Calculated properties

| Formula | System | Theory | Remark | Fermi contact term for ⁶⁹Ga [MHz] | Ga-69 dipolar hyperfine constant A_dip (A∥ = A_iso + 2A_dip) [MHz] |
|---|---|---|---|---|---|
| wurtzite gallium mononitride | Ca-Mn pair (Ca_Ga–Mn_Ga), charge -1, spin 2, about Cs symmetry, nucleus: Ga with 4 N at 1.90 to 1.96 Å, 3.29 Å from the atom with the most spin, mean of 2 alike | r2SCAN on HSE06 geometries | the isotropic part lacks core polarization; in a test radical the isotropic part was over 25% off the all-electron value | 13.8 | 0.72 |